Formula  Space group  Method  Remark  Energy of mixing from InAlBSb3 and GaAlBSb3 in the P3m1 structure [meV/atom]
Al2GaInB2Sb6  Cm  vdW-DF3-opt2  doubtful: it includes the strain energy of another functional's geometry  4.402